Compound, Space group, System, Method, Remark, Result
CuMg3AlTe5, "C222, No. 21", (510) face, r²SCAN+rVV10, may be polar, surface formation energy 0.53 J/m2
BeZn2Si3As6, "I-42d, No. 122", -, DFT (r2SCAN), -, total magnetic moment per atom 0.00 μ_B/atom